Simulation summary

We ran PET-MAD-S 1.6+D3(BJ) (machine-learned potential) on ordered Sb2S0.5Te2.5 (C2/m) and found that its E_form is -0.18 eV per atom.
We ran GGA-PBEsol on an Al2B2N3As(010) slab (Cm) (d_slab = 6.6 Å) and found that its γ_surf is 1.12 J m⁻².
When ordered Ba0.25Sr0.75S (Cmmm) is calculated with HSE, the calculated maximum gap around the Fermi energy is 3.314 eV and the calculated E_gap (HOMO-LUMO) is 3.314 eV.
When Zr2TiPt4Si4 (Immm) is calculated with PET-OMat-S (machine-learned potential), the Hill-averaged shear modulus G_H is 76.96 GPa, the E_VRH is 201.9 GPa, the largest normal-mode wavenumber at the simulation cell's Brillouin-zone center is 460.4 cm-1, the E_mix (ref. Zr3Pt4Si4 and Ti3Pt4Si4, both Immm) is 46.22 meV/atom, the ν_VRH is 0.312 and the longitudinal wave velocity of the polycrystalline aggregate is 5.193 km s⁻¹.
We ran GGA-PBEsol on Ca2LaGaN (Cmmm) and found that its a is 6.768 Å, its cell parameter along the b axis is 6.778 Å, its lattice constant c is 5.023 Å, its theoretical density is 4.364 g/cm^3, its average nearest-neighbor distance is 2.616 Å and its mean Ga–neighbor distance (12 nearest neighbors) is 3.442 Å.
We ran r²SCAN on La substituting for Y in YSc2In3N6 (P4/mmm) (1 in 4) and found that its a is 3.328 Å, its lattice constant c is 13.88 Å, its average bond length at the dopant site (6 nearest neighbors) is 2.425 Å and its relative change in volume per atom is 1.618 %.
When a neutral Au-on-La antisite in La2Au3Zn4Ga (P-4m2) (30-atom supercell, referenced to the pure elements) is calculated with GGA-PBEsol, the energy of formation is 3.00 eV.
We ran r²SCAN on Ba3VO6 (Cmc21) and found that its E_form is -2.81 eV per atom.
When a substitutional Ge impurity at the Al site (site 4 of 4) in Pt2AgCuAl4 (Pmm2) (on 1 of 16 sublattice sites) is calculated with GGA-PBEsol, the electronic density of states near the Fermi level (within about 0.4 eV) is 0.293 states/eV per atom.
When P substituting for Se (site 6 of 6) in WMo3Se6Te2 (Cm) (1 in 12) is calculated with r2SCAN+SOC, the calculated maximum gap around the Fermi energy is 0.223 eV and the calculated E_gap (HOMO-LUMO) is 0.000 eV.
We ran HSE on a (100) slab of ruthenium diboride (approximately 10 Å thick, with Co on the outermost Ru sites) and found that its calculated E_g is 0.00 eV.
When a 2D sheet of ordered Sn0.5Ge0.5Bi2Se4 (Cm) (2 layers thick) is calculated with vdW-DF2 (remark: doubtful: the k-mesh, or the interpolation on it, may be too coarse), the work function Φ is 6.22 eV.